We ran vdW-DF-cx on a (010)-oriented surface of orthorhombic CrTiHfN3 in Imm2 (slab thickness = 4.3 Å) and found that its electronic density of states near the Fermi level (within about 0.2 eV) is 0.406 states/eV per atom, its spin polarization near the Fermi level is -7.53 % and its largest atomic spin magnetic moment is 2.875 Bohr magnetons.

When a film with its surfaces parallel to the (110) planes of InSb (~9 Å thick, outermost Sb replaced by As) is calculated with r2SCAN, the VBM depth below vacuum is 4.97 eV.

When a 2D form of ordered Sn0.5Ge0.5TeSe is calculated with MACE-MPA-0 (machine-learned potential), the E_f is -0.10 eV atom⁻¹.

When a 2D form of rhombohedral ordered Mo0.25W0.75S2 in R3m (number of layers: 2) is calculated with PBEsol (remark: doubtful), the VBM depth below vacuum is 5.31 eV.